adsorbate-free InSb(110), reaction PH2C(CH3)3(g) → PHC(CH3)3* + H* (dissociative adsorption; PHC(CH3)3 goes to the In atom and H to the Sb atom) at two bonded surface atoms (bare In and bare Sb), cell cross-section 1.80 nm² parallel to the surface by r²SCAN+rVV10 => r(P-In), bond formed, in the product geometry 2.54 Å, r(H-Sb), bond formed, in the product geometry 1.71 Å
adsorbate-free GaAs(110), reaction PH3(g) → PH2* + H* (dissociative adsorption; PH2 goes to the In atom and H to the As atom) at two bonded surface atoms (bare In and bare As), cell cross-section 1.35 nm² parallel to the surface by r²SCAN+rVV10 => r(P-In), bond formed, in the product geometry 2.52 Å, r(H-As), bond formed, in the product geometry 1.51 Å